DFT results

| Formula | Space group | Case | Functional | Remark | γ_surf [J/m2] |
|---|---|---|---|---|---|
| BeF6Pd(11-20) | No. 148 | 4.8 Å thin film | DFT (LDA) | doubtful: it includes the strain energy of another functional's geometry | 0.9 |
| NiCu | C2/m | (100) surface, 4.0 Å film | PET-OMat-S (machine-learned potential) | - | 1.8 |
| Co2Cu(100) | No. 12 | 9.0 Å thin film | RPBE | doubtful: it includes the strain energy of another functional's geometry | 1.7 |
| RuCuAl4 | P4/nmm | (100) surface, 4.1 Å film | PBE+rVV10L | doubtful: it includes the strain energy of another functional's geometry | 1.5 |
| C3HfTa2(001) | No. 71 | 14.4 Å thin film | DFT-PBEsol | doubtful: it includes the strain energy of another functional's geometry | 3.9 |
| RuAs4 | P21/c | (010) surface, 10.2 Å film | DFT-PBE | - | 1.1 |
| PtW(001) | No. 51 | 10.0 Å thin film | DFT-PBE | - | 2.2 |
| PbF2 | Fm-3m | (111) surface, 10.2 Å film | DFT-PBEsol | - | 0.2 |